DFT results

Crystal & Symmetry & Method & Average distance d_avg from Zn to the 5 nearest atoms [Å] \\
\hline
SrZn₄O₅ & No. 12 & r2SCAN & 2.135 \\